Calculated properties

Crystal & Theory & Remark & Result \\
\hline
hexagonal Ti2AlC(0001) on a monoclinic Cu2GeSe3(010) substrate & r²SCAN+rVV10 & this method failed a lab check: work of separation & work of separation per unit area 3.45 J/m^2 \\
monoclinic TaON(11-1) on a cubic KHgF3(100) substrate & r²SCAN+rVV10 & - & work of separation per unit area 1.62 J/m^2; closest atomic contact across the interface 2.04 Å; interface dipole barrier 1.48 eV \\
I4/mmm In(101) on R-3m Pt2Te3(0001) & r²SCAN+rVV10 & - & work of separation per unit area 0.650 J/m^2; closest atomic contact across the interface 3.06 Å; work function difference (In minus Pt2Te3) -0.711 eV \\
cubic PbTe(100) on a cubic NdN(100) substrate & r²SCAN+rVV10 & - & work of separation per unit area 0.680 J/m^2; closest atomic contact across the interface 2.34 Å; interface dipole barrier 0.970 eV \\
tetragonal W2B(101) on a tetragonal Nb5Se4(110) substrate & r²SCAN+rVV10 & - & work of separation per unit area 2.46 J/m^2; closest atomic contact across the interface 2.48 Å; work function difference (W2B minus Nb5Se4) 0.681 eV \\
tetragonal Ba2PbO4(110) on a tetragonal SnO2(101) substrate & r²SCAN+rVV10 & - & work of separation per unit area 1.71 J/m^2; closest atomic contact across the interface 2.03 Å; interface dipole barrier -2.06 eV \\
cubic K(110) on a cubic Al(110) substrate, coincidence cell 3 & r²SCAN+rVV10 & - & work of separation per unit area 0.815 J/m^2; closest atomic contact across the interface 3.40 Å; work function difference (K minus Al) -1.82 eV \\
trigonal PtSe2(0001) on a hexagonal Mg(10-10) substrate, coincidence cell 4 & r²SCAN+rVV10 & - & work of separation per unit area 0.934 J/m^2; closest atomic contact across the interface 2.58 Å; work function difference (PtSe2 minus Mg) 1.30 eV \\
PbWO4(101)/Au(001) interface & r²SCAN+rVV10 & this method failed a lab check: a work of adhesion's change between two substrates & interface separation energy 0.530 J/m^2; work of adhesion Wad (at most 2γ_metal) 0.533 J/m^2; wetting angle θ 128 degrees \\
Fm-3m VH2(111) on Pm-3m ScPd3(100) & r²SCAN+rVV10 & - & work of separation per unit area 2.51 J/m^2; closest atomic contact across the interface 1.77 Å; work function difference (VH2 minus ScPd3) -0.207 eV \\
orthorhombic PtSi(100) on a tetragonal Cu2CdGeTe4(001) substrate & r²SCAN+rVV10 & this method failed a lab check: work of separation & work of separation per unit area 1.10 J/m^2 \\
orthorhombic CuSe2(010) on a tetragonal La2O2Te(103) substrate & r²SCAN+rVV10 & this method failed a lab check: work of separation & work of separation per unit area 0.582 J/m^2 \\
C2/c Y2GeO5(20-1) on I41/amd HfSiO4(100) & r²SCAN+rVV10 & - & work of separation per unit area 1.02 J/m^2; closest atomic contact across the interface 2.09 Å; interface dipole barrier -1.01 eV \\
cubic TaN(100) on an orthorhombic Cu3Sn(001) substrate & r²SCAN+rVV10 & - & work of separation per unit area 1.72 J/m^2; closest atomic contact across the interface 2.66 Å; work function difference (TaN minus Cu3Sn) -1.59 eV \\
rhombohedral Ni3Se2(10-11) on a monoclinic CuAl(001) substrate & r²SCAN+rVV10 & - & work of separation per unit area 1.70 J/m^2; closest atomic contact across the interface 2.28 Å; work function difference (Ni3Se2 minus CuAl) 0.158 eV \\
cubic ThNiSn(110) on a TiO2(110) [P4_2/mnm] substrate & r²SCAN+rVV10 & - & work of separation per unit area 1.80 J/m^2; closest atomic contact across the interface 2.23 Å; interface dipole barrier -1.47 eV \\
cubic LuN(100) on a monoclinic TaON(100) substrate & r²SCAN+rVV10 & - & work of separation per unit area 0.958 J/m^2; closest atomic contact across the interface 2.29 Å; interface dipole barrier -1.44 eV \\
monoclinic MoO2(10-1) on an orthorhombic ZrSi(001) substrate & r²SCAN+rVV10 & - & work of separation per unit area 2.53 J/m^2; closest atomic contact across the interface 1.96 Å; work function difference (MoO2 minus ZrSi) 1.18 eV \\
orthorhombic BiNbO4(110) on a monoclinic BiVO4(11-1) substrate, coincidence cell 2 & r²SCAN+rVV10 & - & work of separation per unit area 0.714 J/m^2; closest atomic contact across the interface 2.17 Å; interface dipole barrier 0.431 eV \\
Cmcm SnSe(010) on P63/mmc Na3P(0001), fit 2 & r²SCAN+rVV10 & - & work of separation per unit area 0.565 J/m^2; closest atomic contact across the interface 2.63 Å; interface dipole barrier 1.65 eV \\
Pmn21 Te2SO7(110) on P42/mnm SnO2(101) & r²SCAN+rVV10 & - & work of separation per unit area 1.18 J/m^2; closest atomic contact across the interface 2.02 Å; interface dipole barrier 0.105 eV \\
cubic CaSe(100) on a cubic BaZrO3(100) substrate & r²SCAN+rVV10 & - & work of separation per unit area 1.35 J/m^2; closest atomic contact across the interface 2.71 Å; interface dipole barrier 0.866 eV \\
cubic Cu(110) on a cubic CsBr(110) substrate & r²SCAN+rVV10 & this method failed a lab check: work of separation & work of separation per unit area 0.507 J/m^2 \\
Pm-3m SrTiO3(100) on Fm-3m CaO(100) & r²SCAN+rVV10 & - & work of separation per unit area 1.04 J/m^2; closest atomic contact across the interface 1.96 Å; interface dipole barrier 2.17 eV \\